At the r²SCAN level, a (11-20)-oriented surface of AgAu2PdCa4 (No. 166) (7.6 Å film) shows a surface energy per unit area of 0.69 J/m².
At the r2SCAN+D3(BJ) level, a neutral vanadium vacancy (Vac(V)) (next to 1 S and 5 Se) in VWS2Se2 (No. 1) (24-atom cell, from the pure elements) shows a ΔEf of 4.47 eV.
According to r2SCAN+D3(BJ), Mo9Nb3S6AsSe17 (No. 157) has an a of 5.733 Å and a unit-cell edge length c of 25.36 Å.
According to HISS, a (101)-oriented surface of AgCoZr4 (No. 124) (6.2 Å film) has a calculated band gap of 0.00 eV.
According to r2SCAN+D4, CdZn6S7 (R3m) has a calculated widest DOS gap near the Fermi level EF of 2.170 eV and a calculated energy gap between occupied and unoccupied states of 2.170 eV.
According to HSE12, a neutral La self-interstitial (La(i)) in IrLa2 (No. 164) (27-atom cell) has a density of states N(E) averaged over approximately EF ± 0.4 eV of 0.670 states/eV per atom.
According to r²SCAN, Ag2ThBa2Se5 (No. 12) has a hole effective mass mh* harmonically averaged over directions of 0.578 m₀.
According to r²SCAN, the (110) surface of BaSrTe2 (P4/mmm) (13.6 Å film) has an EA of 2.42 eV.
At the GGA-PBEsol level, a (10-11)-oriented surface of SnLiAs (No. 166) (14.4 Å film) shows a valence band maximum below the vacuum level of 3.73 eV.
According to DFT-LDA, ScNbO4 (C2/m) has a hole effective mass mh* harmonically averaged over directions of 4.673 m₀.
According to PET-OMat-S (machine-learned potential), a (100)-oriented surface of NiPdLaSb2 (No. 129) (4.6 Å film) has a surface energy per unit area of 0.66 J/m².
At the HSE level, ZrLi2Na2S4 (No. 12) shows a cell volume per atom of 21.0 Å³ per atom.
At the PET-OMat-S (machine-learned potential) level, a neutral N vacancy (VN) (next to 4 Cr, 1 Mo and 1 Ta) in CrMo2TaN2 (No. 99) (24-atom cell, from the pure elements) shows a ΔEf of 1.85 eV.
According to GGA-PBEsol, a neutral Mg vacancy (VMg) (site 2 of 2) in TiMg7H16 (No. 225) (24-atom cell) (remark: doubtful) has a spin polarization P close to the Fermi level of 42.04 %.
At the PBEsol+DMFT level, a (11-20)-oriented surface of FeZrSb (No. 186) (4.3 Å film) shows a largest local d moment surviving at long times in the paramagnet of 1.798 μB, a largest instantaneous d-shell magnetic moment of 2.322 μB and a m*/m_band of 3.720.
At the HSE06+D3(BJ) level, Nb substituting for Si in CdI2-type SiS2 (P-3m1) (6.25% Nb) shows a total spin magnetic moment of the cell of 1 μB and a largest single-site spin moment (m_max) of 0.578 μB.
At the r²SCAN level, Cu substituting for Ag in Au3Ag (Cmmm) (1 in 8) shows an energy of substitution of 0.28 eV.
According to HISS+SOC, TaHfVC3 (No. 107) has a calculated band gap of 0.00 eV.
At the GGA-PBEsol level, Zn substituting for Pd in Ca3Pd4Al4 (I-42m) (1 in 12) shows an energy of substitution of 1.22 eV.
According to OFR2, Y5Ge3 (No. 193) has a density of states N(E) averaged over approximately EF ± 0.4 eV of 0.581 states/eV per atom.
According to DFT-LDA, Ga3InTe2Se2 (No. 8) has an electron effective mass m* of 0.12 m₀.
According to r2SCAN+D3(BJ)-ATM, Br substituting for Te (site 1 of 4) in In8Te4Se3S (P3m1) (1 in 12) has a calculated widest DOS gap near the Fermi level EF of 0.452 eV and a calculated energy gap between occupied and unoccupied states of 0.000 eV.
According to r²SCAN, a (10-10)-oriented surface of Sn4CuAuNi2 (No. 164) (7.0 Å film) has an avg. NN distance rNN of 2.544 Å, a separation of the film's two opposite outermost atomic planes of 5.650 Å and a shortest interatomic distance of 2.476 Å.
At the GGA-PBEsol level, a (010)-oriented surface of Ni4Co2La3 (No. 12) (5.9 Å film) (remark: doubtful: the cell isn't fully relaxed) shows a density of states N(E) averaged over approximately EF ± 0.2 eV of 1.024 states/eV per atom, a spin polarization P close to the Fermi level of -26.87 % and a largest single-site spin moment (m_max) of 1.215 μB.
At the GGA-PBEsol level, a neutral Rh vacancy in MgRhPdGa (F-43m) (32-atom cell, from the pure elements) shows a ΔEf of 1.07 eV.
According to r2SCAN+D3(BJ), a (100)-oriented surface of ZnHgCdS3 (No. 4) (6.0 Å film) has a calculated band gap of 2.32 eV.
According to DFT-LDA, the (111) surface of L12 TiAl3 (Pm-3m) (4.6 Å film) has a work function of 4.53 eV.
At the HSE level, a neutral Si vacancy (VSi) in B20 TcSi (32-atom cell, Tc-rich) (remark: doubtful: it includes the strain energy of another functional's geometry) shows a ΔEf of 2.55 eV.
According to HSE, Sn incorporated on the Si sublattice (SnSi) (3-fold site) in NiRhScSi3 (No. 12) (1 in 24) has a density of states N(E) averaged over approximately EF ± 0.4 eV of 0.288 states/eV per atom.
At the GGA-PBEsol level, a (11-20)-oriented surface of HgCs4P2 (No. 166) (15.3 Å film) shows an EA of 1.80 eV.
At the HSE level, Zr2ScN3 (No. 164) shows a calculated band gap of 0.00 eV.
According to r²SCAN, a 2D form of YSI has an EA of 3.72 eV.